r²SCAN+rVV10 predicts that a Fe$_{Bi}$ center in rhombohedral Bi$_{2}$Se$_{3}$ has a d$_{min}$(Fe–Se), q = 0 of 2.52 Å, an iron displacement from the lattice site in the 0 charge state of 0.15 Å, a d$_{min}$(Fe–Se), q = -1 of 2.61 Å and an iron displacement from the lattice site in the -1 charge state of 0.17 Å.